Simulation summary

O site occupied by Cl in a stack of amorphous HfO2 between two TiN(001) contacts with an extra 5.2 O per nm², 2.3 Å from the outermost electrode layer at interface 1, site with 1 Hf + 1 Ti nearest neighbours, areal density 8.6×10¹³ cm⁻² / hybrid DFT (HSE06) (remark: one site in one model) / Bader electron transfer from the defect to the electrode 0.36 / Q_Bader(Cl) -0.70 e